[HSE06 hybrid DFT] hydrogen interstitial close to the amorphous Al2O3/amorphous InGaZnO4 interface, 0.5 Å from interface 1 in a-InGaZnO4, bonded to 1 O for q = +1 and to 1 Ga + 1 Zn for q = -1 (remark: one site in one model; one charge is only metastable; this method missed its lab check; includes rebonding): vertical defect level above the valence band edge of amorphous InGaZnO4, charge state 0 to +1 = 0.05 eV, lattice relaxation energy following the vertical 0 → +1 transition = 6.06 eV, offset ΔQ of the potential energy minima in the configuration coordinate diagram, +1/0 = 4.5 amu^½ Å
[HSE06 hybrid DFT] missing O atom near the interface of amorphous SiO2 with amorphous InGaZnO4, atomistic model 2, distance to interface 2 = 0.5 Å, in a-InGaZnO4, nearest neighbors 2 × In, 1 × Si (remark: one site in one model; a metastable level; the glass itself may hold the carrier; this method missed its lab check; includes rebonding): vertical defect level above the valence band edge of amorphous InGaZnO4, charge state 0 to +1 = 0.03 eV, lattice relaxation energy following the vertical 0 → +1 transition = 1.76 eV, offset ΔQ of the potential energy minima in the configuration coordinate diagram, +1/0 = 15.1 amu^½ Å
[HSE06 hybrid DFT] oxygen interstitial close to the amorphous HfO2/amorphous InGaZnO4 interface, 0.5 Å into the amorphous HfO2 from interface 1, bonded to 1 O + 1 Zn at charge +2, bonded to 1 Hf + 1 In + 1 Zn at charge -2 (remark: one site in one model; a metastable level; includes a wider rearrangement of the stack; the defect moves or rebonds away from this site; not converged with the cell's size; its depth differs with its charge; this method missed its lab check; includes rebonding): vertical defect level above the valence band edge of amorphous InGaZnO4, charge state -1 to -2 = 3.73 eV, lattice relaxation energy following the vertical -1 → -2 transition = 2.46 eV, offset ΔQ of the potential energy minima in the configuration coordinate diagram, -1/-2 = 24.4 amu^½ Å